Within r2SCAN, GaAuCu [I4mm] is found to have an interband ε2 at 3 eV of 12 and an interband ε2 at 5 eV of 5.0.